Q: What does DFT-PBE give for a two-dimensional (2D) nanosheet of Bi1 Sb1 Sn1 Te4?
A: The lattice parameter a is 4.411 Å, the b lattice parameter is 7.648 Å, the average nearest-neighbor distance is 3.105 Å, the height difference Δz between the highest and lowest atoms is 11.23 Å and the average distance between Sn and its 6 nearest neighbours is 3.179 Å.